Formula & Space group & Method & Formation energy from the elements [eV atom⁻¹] \\
\hline
VLiI$_{3}$ & P6$_{3}$22, #182 & r2SCAN+U+rVV10 & -0.97 \\
cubic perovskite MnSrO$_{3}$ & - & r2SCAN+U+rVV10 & -2.54 \\
Bi$_{2}$Mg$_{2}$Sr & P$\bar{3}$m1, #164 & r2SCAN+rVV10 & -0.75 \\
SrKSb & Pnma, #62 & r2SCAN+rVV10 & -0.98 \\
FeLaO$_{2}$ & R$\bar{3}$m, #166 & r2SCAN+U & -2.54 \\
ThNa$_{2}$S$_{3}$ & P6$_{3}$/mmc, #194 & r2SCAN+rVV10 & -1.51 \\
Mg(H$_{5}$O$_{2}$)F$_{3}$·4H$_{2}$O & P$\bar{1}$, #2 & r2SCAN+D3 & -1.45 \\
Cs3RbSe2 & Pmc21 & r2SCAN+rVV10 & -1.31 \\
Mn2ReTcO6 & R3 & r2SCAN meta-GGA & -1.71 \\
ZnSr$_{2}$PN & P6$_{3}$/mmc, #194 & r2SCAN meta-GGA & -0.86 \\
PdCuO$_{2}$ & Pmna, #53 & r2SCAN meta-GGA & -0.71 \\
Zn$_{3}$Li$_{2}$O$_{4}$ & Cmcm, #63 & r2SCAN meta-GGA & -1.73 \\